Computed values

A (11-20)-oriented surface of hexagonal MoN2Zn in #194 (5.8 Å thick layer) was studied in HSE06, where its calculated minimum direct band gap equals 0.857 eV.
Within DD-r2SCANH, CsNaTlBi in R3m is found to have a calculated maximum gap around the Fermi energy of 1.063 eV and a calculated energy gap between occupied and unoccupied states of 1.063 eV.
Within HSE06, Ba on the K site (Ba_K) in rhombohedral HInK in #166 (1 out of 8) is found to have a calculated energy gap between occupied and unoccupied states of 0.000 eV.
Ta5Ga2C3 in R-3m was studied in SevenNet-l3i5 (machine-learned potential), where its Hill-averaged shear modulus GH equals 80.91 GPa, its polycrystalline Young's modulus (Hill) equals 215.6 GPa, its single-crystal elastic constant C11 equals 300.4 GPa, its single-crystal elastic constant C12 equals 139.1 GPa, its single-crystal elastic constant C13 equals 178.8 GPa and its single-crystal elastic constant C33 equals 347.4 GPa.
Within OFR2, Bi substituting for Se (next to 3 In and 1 Mg) in MgMnIn4Se8 in R3m (1 in 16) (remark: not the ground state) is found to have an average DOS within approximately ±0.4 eV of the Fermi level of 0.223 states/eV per atom, an electron spin polarization in an energy window around EF of 47.45 %, a net spin magnetization integrated over the cell of 9.274 Bohr magnetons and a largest single-site spin moment (m_max) of 4.322 Bohr magnetons.
Within r2SCAN, YLuCl5F in I4mm (remark: doubtful) is found to have a hole eff. mass (directional harmonic avg.) of 1.442 mₑ.
A neutral Sc-on-Au antisite defect (Sc_Au) in trigonal Au2CuSc3Zn3 in #157 (27-site supercell) was studied in r2SCAN, where its average outward relaxation of the first-neighbor shell around the defect equals 0.099 Å and its largest displacement magnitude among host-lattice atoms equals 0.216 Å.
Within PBEsol, rhombohedral IrOSc3 in #167 is found to have a single-crystal elastic constant C33 of 225.7 GPa, a single-crystal elastic constant C44 of 41.09 GPa, a ν_VRH of 0.332, a polycrystalline longitudinal sound velocity of 5.292 km s⁻¹, a S-wave velocity of the polycrystalline material of 2.655 km s⁻¹ and a Debye temperature (elastic) of 354.2 K.
Within r2SCAN, a (010)-oriented surface of orthorhombic ordered Mg0.2Cd0.2Zn0.6Te in #44 (8.8 Å thick layer) is found to have an electron affinity χ of 3.32 eV.
Within r2SCAN, tetragonal GaIn6N7 in #119 is found to have a calculated energy gap between occupied and unoccupied states of 0.031 eV.
Within HSE06, Sb on the Bi site (Sb_Bi) (6-fold site) in pilsenite (Bi4Te3) (doped with 6.25% antimony) is found to have a calculated energy gap between occupied and unoccupied states of 0.000 eV.
Within HSE06, a neutral Hf-on-vanadium antisite defect (Hf_V) in tetragonal Ge2HfTaV2 in #99 (24-site supercell) is found to have an average DOS within approximately ±0.4 eV of the Fermi level of 0.320 states/eV per atom.
Within PBEsol, orthorhombic Pb2SSeSnTe in #63 is found to have an average volume per atom of 28.7 Å^3/atom.
Within BEEF-vdW, the (110) surface of TiVO4 in Pmc21 (10.4 Å film) (remark: doubtful: it includes the strain energy of another functional's geometry) is found to have a surface energy of 0.37 J m-2.
Hf3VO8 in C2/m was studied in r2SCAN, where its calculated maximum gap around the Fermi energy equals 0.785 eV and its calculated energy gap between occupied and unoccupied states equals 0.550 eV.
hexagonal GeRu3Si2Ta3 in #189 was studied in PBEsol, where its average volume per atom equals 14.7 Å^3/atom.
FeGa2Al6 in P-62m was studied in WC (remark: doubtful: it includes the strain energy of another functional's geometry), where its formation energy per atom equals -0.12 eV/atom.
A (10-11)-oriented surface of hexagonal OSr in #194 (14.9 Å thick layer) was studied in HSE06, where its IP equals 5.26 eV.
Within v2-sregTM, a (110) film of CoFe5Ni4 (thickness ≈ 8 Å, indexed as {310} in the underlying tetragonal cell) is found to have a vacuum work function of 4.33 eV.
Within CAM-B3LYP, monoclinic O4SrW in #15 is found to have a calculated maximum gap around the Fermi energy of 9.263 eV and a calculated energy gap between occupied and unoccupied states of 9.263 eV.
trigonal C2Ge2Nb3Ti in #156 was studied in HSE06, where its average DOS within approximately ±0.4 eV of the Fermi level equals 0.364 states/eV per atom.
A neutral Ti-on-Zr antisite (site 1 of 2) in a sheet of Zr2TiPdTe8 (36-atom cell, from the pure elements) was studied in LDA (remark: doubtful: it includes the strain energy of another functional's geometry), where its formation enthalpy equals 0.79 eV.
A (001)-oriented surface of orthorhombic CoCrP in #62 (13.1 Å thick layer) was studied in r2SCAN (remark: doubtful), where its average DOS within approximately ±0.2 eV of the Fermi level equals 0.764 states/eV per atom, its electron spin polarization in an energy window around EF equals 20.31 % and its largest single-site spin moment (m_max) equals 3.499 Bohr magnetons.
Sb on the Bi site (Sb_Bi) in hexagonal BiTi6Zn in #187 (1 out of 6) was studied in r2SCAN, where its unit-cell parameter a equals 5.815 Å, its unit-cell edge length c equals 4.738 Å, its doped-site bond distance d_avg, averaged over the 12 nearest neighbours equals 2.880 Å and its relative variation of the volume per atom equals -0.442 %.